Computed values

## WOF4* on CH3-precovered Si-terminated t-WSi2(112) (4.8 CH3 per nm²), cell cross-section 1.24 nm^2
r2SCAN+rVV10//rev-vdW-DF2 results
remark: the same calculation in rev-vdW-DF2 missed its lab check on clean surfaces
adsorption energy, with more negative values meaning stronger binding: -0.40 eV

## octafluorocyclobutane adsorbed on θ-TaN(0001), with a full layer of NH in the places of the next N, non-dissociative adsorption, θ = 1.12 nm⁻²
vdW-DF2 results
remark: not checked against measurements; an idealized termination
Ead (negative values indicate attraction to the surface): -0.34 eV